Relaxed structures from a DFT study of Sc(Me-amd)3 adsorbed on Al/Sc-terminated Al3Sc(111) precovered with 2.0 Me-amd per nm²

They can include metastable forms and reference structures, such as a clean host or a free molecule. Learned potentials proposed many of the starting structures, and made any amorphous part.

A slab (Al84C28H63N14Sc29), relaxed in rev-vdW-DF2 with the first 56 atoms held:
218
Lattice="15.3199 0 0 -7.66 13.2674 0 0 0 32.5" pbc="T T F"
Sc 0 0 6
Al 7.66 0 6
Al 2.736 0.948 6
Al 10.396 0.948 6
Sc 5.471 1.895 6
Al 13.131 1.895 6
Al 0.547 2.843 6
Al 8.207 2.843 6
Al 3.283 3.791 6
Sc 10.943 3.791 6
Al -1.641 4.738 6
Al 6.019 4.738 6
Sc 1.094 5.686 6
Al 8.754 5.686 6
Al -3.83 6.634 6
Al 3.83 6.634 6
Al -1.094 7.581 6
Sc 6.566 7.581 6
Al 1.641 8.529 6
Al 9.301 8.529 6
Sc -3.283 9.477 6
Al 4.377 9.477 6
Al -0.547 10.424 6
Al 7.113 10.424 6
Al -5.471 11.372 6
Sc 2.189 11.372 6
Al -2.736 12.32 6
Al 4.924 12.32 6
Al 6.019 0.316 8.364
Al 13.678 0.316 8.364
Al 1.094 1.264 8.364
Sc 8.754 1.264 8.364
Al 3.83 2.211 8.364
Al 11.49 2.211 8.364
Sc -1.094 3.159 8.364
Al 6.566 3.159 8.364
Al 1.641 4.107 8.364
Al 9.301 4.107 8.364
Sc 4.377 5.054 8.364
Al 12.037 5.054 8.364
Al -0.547 6.002 8.364
Al 7.113 6.002 8.364
Al 2.189 6.95 8.364
Sc 9.848 6.95 8.364
Al -2.736 7.897 8.364
Al 4.924 7.897 8.364
Sc 0 8.845 8.364
Al 7.66 8.845 8.364
Al -4.924 9.793 8.364
Al 2.736 9.793 8.364
Al -2.189 10.74 8.364
Sc 5.471 10.74 8.364
Al 0.547 11.688 8.364
Al 8.207 11.688 8.364
Sc -4.377 12.636 8.364
Al 3.283 12.636 8.364
Sc -2.19 6.317 10.636
Al 4.346 0.642 10.678
Al -0.553 1.576 10.693
Al 7.136 1.556 10.683
Al 4.941 3.504 10.677
Al 12.566 3.485 10.748
Al 5.487 6.3 10.731
Al 0.537 7.247 10.748
Al 8.213 7.271 10.709
Al -4.35 8.218 10.744
Al 1.109 10.114 10.73
Al 6.574 11.968 10.746
Al -5.985 12.972 10.72
Sc 2.175 2.548 10.772
Al 9.834 2.47 10.832
Al -0.037 4.375 10.826
Sc 7.681 4.429 10.756
Al 2.79 5.379 10.83
Al 10.369 5.428 10.808
Sc 3.272 8.204 10.793
Al -1.586 9.152 10.811
Al 6.001 9.197 10.777
Sc 8.771 10.098 10.793
Al 3.841 11.038 10.817
Al -3.859 11.102 10.825
Sc -1.106 11.989 10.754
Al 1.63 12.923 10.761
Sc 12.053 0.604 10.926
Sc 5.464 1.913 12.917
Sc 0.04 0.02 12.985
Sc 6.569 7.582 13.029
Al 7.648 0.071 13.102
Al 13.38 2.032 13.112
Al 8.062 2.793 13.085
Al 3.42 3.739 13.096
Al -1.726 4.799 13.112
Al -3.755 6.699 13.107
Al -1.087 7.5 13.089
Al 9.276 8.313 13.108
Al 1.459 8.65 13.083
Al -2.725 12.49 13.098
Al 2.763 0.929 13.179
Sc 10.904 3.82 13.155
Al 5.982 4.754 13.169
Sc 1.126 5.672 13.173
Sc -3.291 9.512 13.165
Al 4.427 9.458 13.242
Al 7.142 10.455 13.246
Al 10.331 0.953 13.3
Al -0.581 10.444 13.257
Sc 2.193 11.403 13.287
Al 0.63 2.787 13.399
Al 8.662 5.681 13.37
Al 3.919 6.661 13.366
Al -5.508 11.458 13.355
Al 4.997 12.287 13.488
N 10.426 2.304 14.692
N 9.535 4.609 14.727
N 2.661 6.029 14.725
N -1.875 10.289 14.715
N -4.319 10.703 14.716
C 9.192 3.157 14.792
N 1.097 4.107 14.753
C 2.53 4.532 14.813
C -2.948 11.328 14.804
N 2.656 11.777 15.427
N 4.897 12.335 15.438
H 0.626 11.257 15.491
H 6.979 12.555 15.509
H 12.147 1.608 15.681
H 2.653 7.89 15.706
H -0.672 8.89 15.734
H 9.45 9.699 15.732
H -0.711 3.779 15.776
H 9.914 6.368 15.828
H 8.035 1.713 15.915
C 11.204 2.123 15.924
H 4.356 4.21 15.927
C 10.04 5.277 15.94
C -1.575 9.496 15.918
H 3.213 2.841 15.991
C 8.324 2.776 15.988
H 7.404 3.382 15.995
C 3.29 3.94 15.995
C 0.301 4.164 15.986
C 2.548 6.821 15.959
C -4.954 10.266 15.97
C -2.797 12.257 16.007
H -1.8 12.728 15.998
H -3.553 13.057 15.967
H 11.116 5.096 16.112
C 3.761 12.085 16.107
H -2.383 8.791 16.181
C 1.433 11.534 16.189
C 6.116 12.601 16.196
H 11.454 3.082 16.403
H 0.181 5.192 16.369
H 1.574 6.699 16.462
H -4.304 9.608 16.566
H -5.249 11.124 16.603
H 13.776 0.333 16.669
H 10.663 1.512 16.671
H 3.346 6.574 16.684
H 1.08 12.435 16.728
H 0.739 3.541 16.788
H 9.483 4.967 16.839
H 6.739 5.558 16.754
H -1.378 10.14 16.795
H 1.536 10.7 16.907
H 8.841 2.928 16.952
H 2.904 4.306 16.965
H -2.918 11.726 16.97
H 6.306 11.84 16.972
H -2.232 5.835 17.326
H -3.957 7.547 17.494
H 7.59 6.87 17.586
C 3.759 12.134 17.616
C 6.982 5.968 17.756
H 5.939 2.463 18.022
H 4.033 11.146 18.025
H 2.771 12.393 18.012
H 4.482 12.864 17.999
H 5.28 4.116 18.064
H 6.03 6.295 18.219
H -1.58 4.482 18.288
C -2.167 5.406 18.34
H 12.632 2.577 18.38
C 5.855 3.378 18.631
N 7.735 5.045 18.574
C -4.116 7.511 18.59
H 10.358 8.176 18.818
C 11.772 5.178 18.899
C 7.226 3.884 18.996
H -1.62 6.135 18.958
N 10.903 6.183 19.06
H -3.214 7.95 19.063
C 12.117 2.804 19.333
N 11.292 3.988 19.271
H 7.504 1.153 19.487
H 5.292 3.109 19.538
H 11.476 1.94 19.567
N 8.045 3.189 19.799
Sc 9.405 4.884 20.016
H 12.894 2.859 20.121
C 7.671 1.889 20.299
H 6.992 7.485 20.52
H 8.48 1.501 20.933
H 6.752 1.905 20.917
H 8.304 8.466 21.211
N 8.492 6.339 21.385
C 7.702 7.547 21.357
N 10.155 5.018 22.077
C 9.491 6.165 22.255
H 7.106 7.686 22.279
H 11.791 3.789 22.449
H -3.165 5.517 22.651
C 11.376 4.744 22.8
H 10.73 7.796 22.903
C 9.892 7.189 23.285
H 9.067 7.868 23.526
H 11.212 4.647 23.89
H 10.237 6.704 24.209

A slab (Al84C28H63N14Sc29), relaxed in rev-vdW-DF2 with the first 56 atoms held:
218
Lattice="15.3199 0 0 -7.66 13.2674 0 0 0 35" pbc="T T F"
Sc 0 0 6
Al 7.66 0 6
Al 2.736 0.948 6
Al 10.396 0.948 6
Sc 5.471 1.895 6
Al 13.131 1.895 6
Al 0.547 2.843 6
Al 8.207 2.843 6
Al 3.283 3.791 6
Sc 10.943 3.791 6
Al -1.641 4.738 6
Al 6.019 4.738 6
Sc 1.094 5.686 6
Al 8.754 5.686 6
Al -3.83 6.634 6
Al 3.83 6.634 6
Al -1.094 7.581 6
Sc 6.566 7.581 6
Al 1.641 8.529 6
Al 9.301 8.529 6
Sc -3.283 9.477 6
Al 4.377 9.477 6
Al -0.547 10.424 6
Al 7.113 10.424 6
Al -5.471 11.372 6
Sc 2.189 11.372 6
Al -2.736 12.32 6
Al 4.924 12.32 6
Al 6.019 0.316 8.364
Al 13.678 0.316 8.364
Al 1.094 1.264 8.364
Sc 8.754 1.264 8.364
Al 3.83 2.211 8.364
Al 11.49 2.211 8.364
Sc -1.094 3.159 8.364
Al 6.566 3.159 8.364
Al 1.641 4.107 8.364
Al 9.301 4.107 8.364
Sc 4.377 5.054 8.364
Al 12.037 5.054 8.364
Al -0.547 6.002 8.364
Al 7.113 6.002 8.364
Al 2.189 6.95 8.364
Sc 9.848 6.95 8.364
Al -2.736 7.897 8.364
Al 4.924 7.897 8.364
Sc 0 8.845 8.364
Al 7.66 8.845 8.364
Al -4.924 9.793 8.364
Al 2.736 9.793 8.364
Al -2.189 10.74 8.364
Sc 5.471 10.74 8.364
Al 0.547 11.688 8.364
Al 8.207 11.688 8.364
Sc -4.377 12.636 8.364
Al 3.283 12.636 8.364
Al 4.341 0.595 10.748
Sc 12.036 0.623 10.741
Sc 2.213 2.531 10.75
Al 9.871 2.553 10.732
Al 4.922 3.489 10.733
Al 10.437 5.355 10.748
Al -4.36 8.194 10.705
Sc 3.257 8.246 10.727
Al 6.04 9.128 10.711
Al -1.631 9.189 10.72
Al -3.864 11.097 10.741
Sc -1.114 12.017 10.698
Al 6.582 12.011 10.702
Al 1.624 12.936 10.728
Al -0.546 1.614 10.772
Al 7.147 1.565 10.761
Al 12.629 3.466 10.762
Al 0.02 4.403 10.783
Al 2.735 5.392 10.783
Sc -2.144 6.347 10.825
Al 5.449 6.286 10.811
Al 8.296 7.239 10.833
Al 0.554 7.261 10.769
Al 1.06 10.092 10.811
Sc 8.757 10.092 10.756
Al 3.904 11.059 10.831
Al -5.98 12.947 10.761
Sc 7.655 4.407 10.861
Al 10.248 1.008 12.942
Sc 0.032 -0.001 13.042
Sc 5.434 1.888 13
Sc -3.317 9.503 12.975
Al 7.003 10.535 13.012
Al -1.576 4.619 13.086
Al 8.913 5.641 13.142
Al 3.771 6.658 13.074
Al 11.444 6.688 13.112
Al 4.487 9.414 13.086
Al -0.682 10.453 13.117
Sc 2.167 11.391 13.135
Al 7.597 0.017 13.185
Al 13.227 1.849 13.187
Al 0.556 2.796 13.247
Al 3.385 3.828 13.179
Sc 6.618 7.546 13.151
Al 2.74 0.924 13.319
Sc 11.003 3.743 13.256
Sc 1.076 5.677 13.292
Al 1.615 8.552 13.279
Al 9.373 8.571 13.308
Al -5.456 11.373 13.268
Al -2.787 12.332 13.269
Al 4.98 12.361 13.331
Al 6.014 4.714 13.401
Al -1.087 7.68 13.445
Al 8.185 2.774 13.483
N 8.115 7.989 14.692
N 2.156 9.806 14.698
N 3.718 11.727 14.674
N 6.592 6.024 14.773
C 8.021 6.485 14.838
C 3.591 10.231 14.783
N 8.411 2.662 15.431
N 10.622 3.349 15.394
N 0.63 6.02 15.434
N -1.225 7.395 15.385
H -3.032 8.462 15.419
H 12.466 4.342 15.547
H 2.287 4.737 15.525
H 11.37 0.338 15.62
H 6.346 2.379 15.623
H 8.016 9.876 15.621
H 0.331 9.561 15.712
H 4.772 5.781 15.802
C 8.058 8.812 15.91
C 3.502 12.551 15.874
C 5.821 6.038 16.024
H 9.825 6.255 16.02
H 4.248 8.568 16.003
C 4.312 9.667 16.001
C 1.386 9.77 15.951
H 5.372 9.959 15.98
C 9.584 2.836 16.058
C 8.751 6.015 16.087
C -0.313 6.697 16.083
C -2.25 8.126 16.124
C 7.262 2.204 16.212
C 11.794 3.739 16.182
H 8.636 4.933 16.199
C 1.604 5.26 16.217
H 2.463 12.51 16.245
H 7.301 1.123 16.442
H 12.39 2.875 16.534
H 5.82 7.025 16.515
H 7.17 8.603 16.527
H 8.956 8.681 16.542
H 1.415 10.727 16.498
H -1.854 9.024 16.635
H 1.744 8.974 16.631
H 4.181 12.268 16.699
H 1.135 4.48 16.841
H 6.203 5.297 16.751
H 2.235 5.908 16.854
H -2.767 7.497 16.869
H 8.35 6.497 16.997
H 3.879 10.03 16.952
H 11.52 4.366 17.051
H 7.147 2.767 17.153
C 9.702 2.476 17.52
C -0.395 6.701 17.591
H 9.096 1.593 17.758
H 10.739 2.268 17.8
H -1.248 6.089 17.929
H -0.561 7.72 17.969
H 0.509 6.304 18.059
H 9.341 3.302 18.157
H -5.52 11.065 19.284
H -3.149 11.175 19.28
H -4.943 12.747 19.408
C -5.481 11.947 19.952
H -6.515 12.291 20.092
H -2.457 9.835 20.235
C -2.724 10.904 20.253
H -1.787 11.461 20.396
N -4.91 11.655 21.245
C -3.671 11.182 21.394
H 6.411 12.131 21.839
H 6.383 9.657 21.952
H 2.678 1.777 22.143
H -1.787 9.489 22.584
N -3.323 10.969 22.67
H -1.199 11.168 22.702
H 9.01 7.833 22.801
H 14.616 0.188 22.894
C 6.719 12.383 22.874
C 6.635 9.503 23.013
C -2.011 10.484 23.019
C 2.849 1.869 23.225
H 6.772 8.431 23.187
N 7.871 11.641 23.322
H 3.836 2.353 23.357
C 7.861 10.304 23.37
Sc -5.254 11.688 23.431
H 5.834 12.232 23.522
H 2.083 2.565 23.619
H 5.77 9.85 23.598
N 9.035 9.766 23.717
N 2.781 0.556 23.816
C 9.251 8.339 23.756
H 10.314 8.15 23.961
H -1.945 10.385 24.111
H 8.67 7.838 24.554
C 2.993 0.338 25.117
N -4.76 12.318 25.472
H 3.386 2.407 25.654
C 3.306 1.42 26.119
H 4.25 1.196 26.639
C -4.61 11.903 26.845
H 2.522 1.458 26.89
H -4.766 10.818 26.909
H -3.604 12.117 27.255
H -5.346 12.38 27.521
